Simulation summary

1. bare Ir(111), surface Ir atom (bonded to 9 Ir, and to C of the adsorbate; 0.1 Å above the adsorbate-free surface's top heavy atom) beside intact adsorbed hexafluoroacetylacetone (enol), coverage 0.98 per nm²: RPBE ΔSCF on r²SCAN+rVV10 geometries (remark: its lab check passed, but had no case like this) Ir 4f7/2 BE (vs. E_F, one-point calibration to experiment) 60.45 eV, ΔBE(Ir 4f7/2) vs. the substrate peak -0.36 eV